Computed values

When a vacuum-separated Hf$_{0.5}$Zr$_{0.5}$O$_{2}$ (010) slab containing 5 cation planes and constructed from the nonpolar orthorhombic structure (space group Pbcn) (clean slab, Hf and Zr on alternating planes, indexed to a 4.9 × 5.7 × 5.2 Å bulk cell) is calculated with r²SCAN+rVV10 (remark: the same calculation in HSE06 missed its lab check; the k-mesh can miss a band edge), the bulk-based ionization potential (IP) of the surface with higher E$_{vac}$ is 7.97 eV and the IE from the bulk valence band edge (lower-E$_{vac}$ face) is 7.74 eV. We ran one-shot HSE06 on r²SCAN+rVV10 orbitals and geometries on a polar o-phase (Pca21) ZrO$_{2}$ (111) film with 5 layers of metal ions and vacuum on both sides (polar axis ∥ c, double-sided NH$_{3}$ adsorption at 1 per 46 Å² per face) (remark: this method missed its lab check; sensitive to the arrangement of H; the k-mesh can miss a band edge) and found that its ionization energy (IE) from the bulk VBM at the face with positive polarization charge is 6.09 eV and its bulk-referenced ionization potential of the negatively polarized surface is 7.50 eV. When a polar o-phase (Pca21) HfO$_{2}$ (001) film with 6 layers of metal ions and vacuum on both sides (polar axis [001], 1 × (O → NH) per side per 26 Å², surfaces named by the polarization before relaxation) is calculated with HSE06 on r²SCAN+rVV10 geometries (remark: not checked against measurements; the film left that phase as it relaxed, and what it became depends on the search; sensitive to the arrangement of H; the k-mesh can miss a band edge), the ionisation potential at the positive polar surface is 6.23 eV, the ionization energy (IE) at the face with negative polarization charge is 6.23 eV, the EA of the positively polarized surface is 1.99 eV, the electron affinity χ of the negatively poled surface is 2.00 eV and the calculated band gap E$_{g}$ (counting any surface states) is 4.2 eV. We ran r²SCAN+rVV10 on an unsupported (110) nanosheet of 5 cation layers taken from the Pbcn polymorph of TiO$_{2}$ (isostructural with α-PbO$_{2}$) (indexing cell: 4.5 × 5.5 × 4.9 Å, adsorbates: none) (remark: the same calculation in HSE06 missed its lab check; the k-mesh can miss a band edge) and found that its mean bulk-based ionization potential (IP) of the top and bottom surfaces is 7.52 eV. When a free-standing (110) film of 16 cation layers cut from zinc blende (F-43m) AlN (indexing cell: 4.4 × 4.4 × 4.4 Å, adsorbates: none) is calculated with one-shot HSE06 on r²SCAN+rVV10 orbitals and geometries (remark: this method missed its lab check; the k-mesh can miss a band edge), the mean bulk-based ionization potential (IP) of the top and bottom surfaces is 7.01 eV.